formula  symmetry  system  theory  remark  ΔE$_{sub}$ [eV]
infinite-layer SrCuO$_{2}$  P4/mmm  substitutional Gd impurity at the Sr site ($\mathrm{Gd_{Sr}}$), sublattice concentration 1/8  HSE06  doubtful  -3.92
Hf2Sn2S5Se3  Pm  Sb substituting for S (site 2 of 5), 1 in 10  rVV10  -  3.06
V2MoB6  P6/mmm  W substituting for V, 1 in 6  BLYP  doubtful: it includes the strain energy of another functional's geometry  1.95
HfNi2Si2  I4/mmm  K substituting for Hf, 1 in 5  HSE06  -  4.56
Ta5CN4  P-6m2  B substituting for N (site 2 of 2), 1 in 16  PBEsol  -  3.26
BaSiSe$_{3}$  C2/m  substitutional In impurity at the Si site ($\mathrm{In_{Si}}$), sublattice concentration 1/8  HSE06  doubtful: it includes the strain energy of another functional's geometry  1.78
Hf4InGaN2  P-6m2  S substituting for N, 1 in 8  LDA  doubtful: it includes the strain energy of another functional's geometry  2.50
tetragonal indium sulfide  -  substitutional Ga impurity at the In site ($\mathrm{Ga_{In}}$) (site 1 of 3), sublattice concentration 1/16  MACE-MPA-0 (machine-learned potential)  -  0.13
GaSe  P-6m2  In substituting for Se (site 2 of 2), 1 in 16  PET-OMat-S (machine-learned potential)  doubtful: it includes the strain energy of another functional's geometry  2.95
Y2Au3Ga4Al  C222  Li substituting for Ga (site 3 of 3), 1 in 12  PBEsol  -  0.72
Mo$_{3}$Al$_{8}$  C2/m  substitutional W impurity at the Mo site ($\mathrm{W_{Mo}}$) (11-fold site), sublattice concentration 1/9  SevenNet-0 (machine-learned potential)  doubtful: it relaxed to a cell whose proportions differ from the given one's by over 8%  0.49
Li$_{2}$VF$_{6}$  P4$_{2}$/mnm  substitutional Zn impurity at the Li site ($\mathrm{Zn_{Li}}$), sublattice concentration 1/8  HSE06  doubtful: it includes the strain energy of another functional's geometry  1.87
GeS2O8  C2/m  N substituting for O (site 2 of 3), 1 in 24  HSE06+D3(BJ)  -  5.18
titanium monosulfide  P$\bar{6}$m2  substitutional W impurity at the Ti site ($\mathrm{W_{Ti}}$), sublattice concentration 1/18  rev-vdW-DF2  doubtful: it includes the strain energy of another functional's geometry  2.87
MnNiF$_{6}$  R$\bar{3}$  substitutional Sn impurity at the Mn site ($\mathrm{Sn_{Mn}}$), sublattice concentration 1/4  HSE06  doubtful: it includes the strain energy of another functional's geometry  -0.86
cubic perovskite BaNbO$_{3}$  Pm$\bar{3}$m  substitutional Sb impurity at the Nb site ($\mathrm{Sb_{Nb}}$), sublattice concentration 1/8  PBEsol  doubtful  5.73
In$_{2}$Al$_{4}$N$_{3}$P$_{3}$  P3m1  substitutional Ge impurity at the Al site ($\mathrm{Ge_{Al}}$) (site 4 of 4), sublattice concentration 1/12  LDA  doubtful: it includes the strain energy of another functional's geometry  1.36
CaIrO3  Cmcm  S substituting for O (4-fold site), 1 in 18  LDA  doubtful: it includes the strain energy of another functional's geometry  3.86
BaSrAg$_{2}$P$_{2}$  P$\bar{3}$m1  substitutional S impurity at the P site ($\mathrm{S_{P}}$), sublattice concentration 1/8  PBEsol  -  -0.46
KNaTl$_{2}$O$_{2}$  Cm  substitutional Pb impurity at the Tl site ($\mathrm{Pb_{Tl}}$) (site 1 of 2), sublattice concentration 1/12  PBEsol  -  0.25
CuAl2-type Ta$_{2}$Ni  -  substitutional vanadium impurity at the Ni site, sublattice concentration 1/8  r²SCAN+rVV10  -  1.54
Sc10Sn3Sb3  P31m  In substituting for Sb, 1 in 9  r²SCAN+D3(BJ)  -  1.27
AgCu8Se6  R-3  I substituting for Se, 1 in 12  LDA  doubtful: it includes the strain energy of another functional's geometry  -0.39
Hf$_{2}$N$_{2}$O  P2$_{1}$/m  substitutional As impurity at the N site ($\mathrm{As_{N}}$) (4-fold site), sublattice concentration 1/16  r²SCAN+rVV10  -  3.34
Sn2GeSi11  Cm  Ga substituting for Sn (site 1 of 2), 1 in 6  MACE-MPA-0 (machine-learned potential)  -  -0.35
Pt$_{2}$Si$_{3}$  P6$_{3}$/mmc  substitutional Ni impurity at the Pt site ($\mathrm{Ni_{Pt}}$), sublattice concentration 1/16  r²SCAN+rVV10  -  0.41
VCo3  Pm-3m  W substituting for V, 1 in 8  PBEsol  -  0.47
strontium tungstate  C2/c  substitutional Rh impurity at the W site ($\mathrm{Rh_{W}}$), sublattice concentration 1/4  r2SCAN  doubtful  9.24
CsCl-type YbCd  -  substitutional Sn impurity at the Cd site ($\mathrm{Sn_{Cd}}$), sublattice concentration 1/16  r²SCAN-L  doubtful: it includes the strain energy of another functional's geometry  -0.82
Ga$_{5}$AlP$_{4}$As$_{2}$  Pm  substitutional Sb impurity at the P site ($\mathrm{Sb_{P}}$) (site 1 of 4), sublattice concentration 1/8  PBEsol  -  0.97
NiAs-type SnCu  -  substitutional Ga impurity at the Sn site ($\mathrm{Ga_{Sn}}$), sublattice concentration 1/16  SG4  -  0.22
strontium orthostannate  Cmce  substitutional Ti impurity at the Sn site ($\mathrm{Ti_{Sn}}$), sublattice concentration 1/4  vdW-DF2  doubtful: it includes the strain energy of another functional's geometry  -5.35